According to MACE-MPA-0 (machine-learned potential), rhombohedral Pb$_{3}$SnTe$_{4}$ (space group R$\bar{3}$m) has an elastic stiffness constant C$_{44}$ of 30.83 GPa, a Poisson's ratio (Voigt–Reuss–Hill average) of 0.272, a longitudinal wave speed c$_{L}$ in a polycrystal of 2.948 km s⁻¹, a transverse sound velocity v$_{t}$ of the polycrystalline aggregate of 1.649 km s⁻¹ and a θ$_{D}$ from elastic constants of 167.4 K. At the HSE06 hybrid DFT level, tetragonal Ag$_{2}$SbAlSe$_{4}$ (space group I$\bar{4}$) shows an elastic stiffness constant C$_{44}$ of -51.58 GPa. At the PET-OMAD-S (machine-learned potential) level, tetragonal MgHgTe$_{2}$ (space group I$\bar{4}$2d) shows an elastic stiffness constant C$_{44}$ of 12.96 GPa, a Poisson's ratio (Voigt–Reuss–Hill average) of 0.397, a longitudinal wave speed c$_{L}$ in a polycrystal of 2.859 km s⁻¹, a transverse sound velocity v$_{t}$ of the polycrystalline aggregate of 1.182 km s⁻¹ and a θ$_{D}$ from elastic constants of 123.0 K. According to Stillinger-Weber (force field), Cd5HgSe3Te3 (space group P3m1) has an elastic stiffness constant C$_{44}$ of 21.02 GPa, a Poisson's ratio (Voigt–Reuss–Hill average) of 0.291, a longitudinal wave speed c$_{L}$ in a polycrystal of 3.535 km s⁻¹, a transverse sound velocity v$_{t}$ of the polycrystalline aggregate of 1.918 km s⁻¹ and a θ$_{D}$ from elastic constants of 203.5 K.